1. Ag2CdSnSe3S in Pc: HSE06 theoretical band gap 1.2 eV
2. O'3-NaNiO2 in C2/m: Meep, on r2SCAN+U with the gap of HSE06 wire-grid extinction ratio at 248 nm 21.5 dB, wire-grid transmittance at 248 nm 50 %
3. Mg2CdZn2Se5 in I-4m2: r2SCAN lattice thermal conductivity in its best direction at 300 K by the Boltzmann equation in r2SCAN 8.47 W/(m K)
4. Sc4ZrN4 in I4/m: r2SCAN, quasi-harmonic to first order mean linear thermal expansion at 300 K by r2SCAN 7.2 10⁻⁶/K, mean linear thermal expansion from 300 to 1000 K by r2SCAN 8.5 10⁻⁶/K, mean Grüneisen parameter at 300 K by r2SCAN 1.45, thermal pressure coefficient at 300 K by r2SCAN 3.68 MPa/K
5. β-rubidium oxalate: r2SCAN theoretical band gap 3.4 eV
6. TbNb6Sn6 in P6/mmm: r2SCAN shear modulus 82 GPa, Young's modulus 201 GPa
7. Cr8O21 in P-1: r2SCAN+U theoretical band gap 1.5 eV
8. B2 RuGa in Pm-3m, (221) surface: r2SCAN surface energy 2.1 J/m²
9. Ca2ZrN2 in P-3m1: r2SCAN+rVV10 bulk modulus 89 GPa
10. Zn3Ga2O6 in R3m: r2SCAN shear modulus 51 GPa, Young's modulus 139 GPa
11. Ag2HgSnSe4 in I-4: HSE06 with spin-orbit coupling band gap with spin-orbit coupling in HSE06 0.34 eV, split-off energy of the valence edge in HSE06 0.282 eV, spin splitting at the valence edge in HSE06 3 meV, linear coefficient of the valence edge's spin splitting in HSE06 0.20 eV Å, share of Rashba's pattern in the valence edge's spins in HSE06 0.00 %, share of the valence edge's spins on one axis in HSE06 51 %
12. Sn5Se7 in C2/m: r2SCAN (remark: without scattering by electrons) lattice thermal conductivity along a at 300 K by the Boltzmann equation in r2SCAN 0.49 W/(m K), lattice thermal conductivity along b at 300 K by the Boltzmann equation in r2SCAN 1.72 W/(m K), lattice thermal conductivity along c at 300 K by the Boltzmann equation in r2SCAN 0.36 W/(m K), mean lattice thermal conductivity with one isotope of each element at 300 K by the Boltzmann equation in r2SCAN 0.86 W/(m K), lattice thermal conductivity in its best direction at 300 K by the Boltzmann equation in r2SCAN 1.72 W/(m K)
13. LiBaSb in P63/mmc, (10-12) surface: r2SCAN+rVV10 ionization potential 3.5 eV
14. ilmenite-type CuVO3 in R-3, temperature: 900, bands: hse06, doping: 19: r2SCAN's bands fitted to HSE06's (with spin-orbit coupling) band gap of the bands used, in HSE06 with spin-orbit coupling, negative for an overlap 1.43 eV
15. GaSiO3 in P-31m: the Wannier-Mott model (on r2SCAN's masses and permittivity) binding energy of the exciton by the Wannier-Mott model 0.310 eV, radius of the exciton by the Wannier-Mott model 7.0 Å
16. cubic BaF2 in Fm-3m: Boltzmann equation in r2SCAN share of the lattice thermal conductivity that is tunnelling between modes at 300 K by the Boltzmann equation in r2SCAN 1.50 %, ratio of the best direction's lattice thermal conductivity to the worst's at 300 K by the Boltzmann equation in r2SCAN 1.00, lattice thermal conductivity in its worst direction at 300 K by the Boltzmann equation in r2SCAN 7.97 W/(m K), mean width of the phonons, as a share of their frequency, at 300 K by the Boltzmann equation in r2SCAN 2.64 %, mean lattice thermal conductivity in r2SCAN at 300 K 7.97 W/(m K) [lab value: thermal conductivity = 11.7 W/(m K) (cubic, 286 K)]
17. GaGe3C3N in Pm, (011) slab: r2SCAN (remark: may be polar) surface energy 2.2 J/m²
18. HfV3O9 in Cc: r2SCAN+U energy of formation -2.7 eV per atom
19. Zr6ZnIn5 in Cmmm, (010) slab: r2SCAN surface energy 1.3 J/m²
20. RhSb in Pnma: r2SCAN, with independent particles film's extinction coefficient k at 365 nm 2.10, film's refractive index n at 365 nm 3.08
21. ZrVSi in P4/nmm: r2SCAN root-mean-square Fermi velocity 4.01 10⁵ m/s, plasma frequency along a 3.77 eV, plasma frequency along b 3.77 eV, plasma frequency along c 2.30 eV
22. γ-yttrium disilicate in P2_1/c: r2SCAN net moment 0.0 μB per atom
23. Al3Si in Pm-3m: r2SCAN+rVV10 energy of formation 0.1 eV per atom
24. ordered MgSe0.5S0.5 in R-3m, temperature: 900, bands: hse06, carriers: electrons, doping: 19: phonons at Γ and the response to a field (r2SCAN+rVV10) static permittivity, as AMSET was given it 15.3, polar phonon's effective energy 45 meV